Computed values

Q: What does HSE06-D3(BJ)//r2SCAN+rVV10 give for TaCl5 adsorbed on a full inhibitor layer of (dimethylamino)trimethylsilane (bound by SiMe3(NMe2) + H* → SiC3H9* + C2H7N; 2.8 per nm²) on amorphous SiO2 with 4.1 OH/nm² (A = 1.45 nm² per cell) (remark: not checked against measurements; one patch of a glass that a learned potential made; the slab has a lower form)?
A: The molecular adsorption energy (negative if bound) is -0.69 eV.

Task: estimate the r2SCAN+rVV10 result for Mo(CO)6 adsorbed on a full inhibitor layer of benzotriazole (bound by benzotriazole + OH* → C6H4N3* + H2O; 3.6 per nm²) on amorphous Al2O3 with 7.2 OH per nm² (1.11 nm² cell) (remark: not checked against measurements; one patch of a glass that a learned potential made; the slab has a lower form).
Answer: molecular adsorption energy (negative if bound) -0.61 eV

Q: What does r2SCAN+rVV10 give for bis(acetylacetonato)dioxomolybdenum adsorbed on a full inhibitor layer of acetic acid (bound by AcOH + NH2* → C2H3O2* + NH3; 4.3 per nm²), less one molecule per cell, on a-Si3N4 with an areal density of 4.3 per nm² for NH2 and 4.3 per nm² for NH (A = 1.16 nm² per cell) (remark: not checked against measurements; crowded by its periodic images; one patch of a glass that a learned potential made; the slab has a lower form)?
A: The molecular adsorption energy (negative if bound) is -1.05 eV.

Task: estimate the rev-vdW-DF2//r2SCAN+rVV10 result for bis(ethylcyclopentadienyl)ruthenium adsorbed on a full inhibitor layer of butylamine (bound by BuNH2 → C4H10N* + ½ H2; 5.6 per nm²) on pristine TiN(100) (A = 1.78 nm² per cell) (remark: not checked against measurements; its electronic state is in doubt).
Answer: molecular adsorption energy (negative if bound) -0.42 eV